Simulation summary

Hg2CdZn2Be3Te8 (#81) | r²SCAN+rVV10 | energy of formation: -0.40 eV per atom
PbZn(BO3)2 (#13) | r²SCAN+rVV10 | energy of formation: -1.82 eV per atom